Compound; Space group; Case; experimental value; Theory; Remark; Specific surface energy [J/m2]
brookite O2Ti; -; (0 1 0) surface plane, 13.9 Å thick; O2Ti (brookite, Pbca): mean surface energy 1 J/m² (calorimetry); DFT-r2SCAN; -; 1.1
AuNa2; I4/mcm, No. 140; (1 0 1) surface plane, 10.9 Å thick; -; vdW-DF-cx; doubtful: it includes the strain energy of another functional's geometry; 0.6
GeRuSc; P-62m, No. 189; (10-10) surface plane, 17.8 Å thick; -; PET-OMAD-S (machine-learned potential); -; 2.1
hexagonal NbSi2; -; (0001) surface plane, 6.6 Å thick; -; PET-OMAD-S (machine-learned potential); -; 2.1
LuN; Fm-3m; (001) surface, 9.4 Å film; -; TPSS; doubtful: it includes the strain energy of another functional's geometry; 1.2
Cu5Zn2; R-3m; (11-20) surface, 6.6 Å film; -; PET-OMat-S (machine-learned potential); -; 1.4
HfZrCrN3; I4mm; (110) surface, 9.0 Å film; -; PET-OMat-S (machine-learned potential); -; 1.0
MoN2W; P63/mmc, No. 194; (11-20) surface plane, 4.3 Å thick; -; PW91; doubtful: it includes the strain energy of another functional's geometry; 2.5
Al2Cu; P2/m, No. 10; (0 0 1) surface plane, 19.7 Å thick; -; PET-OMat-S (machine-learned potential); -; 0.9
CrF3; R-3c; (10-10) surface, 5.7 Å film; -; DFT-r2SCAN; doubtful: it includes the strain energy of another functional's geometry; 1.4
BiO4P; Cmcm, No. 63; (0 0 1) surface plane, 10.8 Å thick; -; WC; doubtful: it includes the strain energy of another functional's geometry; 0.4
cotunnite-type CaH2; Pnma, No. 62; (0 1 0) surface plane, 7.1 Å thick; -; DFT-r2SCAN; -; 0.7
C54 Si2Ti; Fddd, No. 70; (0 0 1) surface plane, 8.5 Å thick; -; DFT-PBE; doubtful: it includes the strain energy of another functional's geometry; 1.9
SnGeTe2; P4/mmm; (110) surface, 15.3 Å film; -; WC; -; 0.3
AsPRu; Pmn21, No. 31; (1 0 0) surface plane, 7.3 Å thick; -; DFT-PBEsol; -; 1.8
MoN2Ta; P-3m1, No. 164; (10-10) surface plane, 5.0 Å thick; -; PET-OMAD-S (machine-learned potential); -; 1.9
GaAlPSb; P3m1; (11-20) surface, 6.1 Å film; -; DFT-r2SCAN; doubtful: it includes the strain energy of another functional's geometry; 0.6
CGe2Si2Sn; Imm2, No. 44; (0 1 0) surface plane, 3.8 Å thick; -; PET-OMAD-S (machine-learned potential); -; 0.9
Cu2Pt; I4/mmm, No. 139; (1 0 0) surface plane, 5.5 Å thick; -; MEAM (force field); -; 1.7
MgZn; C2/m, No. 12; (0 0 1) surface plane, 4.6 Å thick; -; DFT-PBE; -; 0.8
Ti2SiGe; C2/m; (100) surface, 8.7 Å film; -; PET-MAD-S 1.6 (machine-learned potential); -; 1.0
L10 CoNi; P4/mmm, No. 123; (1 1 0) surface plane, 8.6 Å thick; -; DFT-PBEsol; -; 2.8
rock-salt PbTe; Fm-3m; (001) surface, 12.9 Å film; -; DFT-r2SCAN; -; 0.2
zeta-Fe2N-type CW2; -; (0 0 1) surface plane, 5.2 Å thick; -; DFT-PBE; doubtful: it includes the strain energy of another functional's geometry; 3.1
Co2Fe2NiPt; Amm2, No. 38; (0 1 0) surface plane, 3.6 Å thick; -; MACE-MPA-0 (machine-learned potential); -; 2.1
NZr2; P42/mnm, No. 136; (0 0 1) surface plane, 8.2 Å thick; -; MACE-MPA-0 (machine-learned potential); -; 2.1
cubic BN; -; (1 1 0) surface plane, 7.6 Å thick; -; LAK; doubtful: it includes the strain energy of another functional's geometry; 2.8
CuGeLi2; F-43m, No. 216; (1 1 0) surface plane, 4.2 Å thick; -; PET-MAD-S 1.6 (machine-learned potential); -; 0.8
B27 SiTi; -; (0 0 1) surface plane, 10.0 Å thick; -; BLYP; doubtful: it includes the strain energy of another functional's geometry; 1.8
Cd2Hg3SeTe4; Imm2, No. 44; (1 0 0) surface plane, 6.8 Å thick; -; LAK; doubtful: it includes the strain energy of another functional's geometry; 0.2
NiRu; R-3m; (11-20) surface, 3.9 Å film; -; MACE-MPA-0 (machine-learned potential); -; 2.4
GeIrPtSi; Pmn21, No. 31; (1 0 0) surface plane, 3.6 Å thick; -; DFT-PBEsol; -; 1.4